Computed values

According to DFT-PBEsol, Sn3GeO8 (Cmmm) has a mean atomic volume of 11.5 Å^3/atom.

According to PET-OMat-S (machine-learned potential), In2Al5As5Sb2 (R3m) (+2% biaxial strain in the (0001) plane) has a mean atomic volume of 27.8 Å^3/atom.

At the revPBE level, Pt2In3Ga (P-4m2) (at 1.5 GPa) shows a mean atomic volume of 21.9 Å^3/atom.

At the DFT-PBEsol level, Li2V2O3Te3 (R3) shows a mean atomic volume of 17.6 Å^3/atom.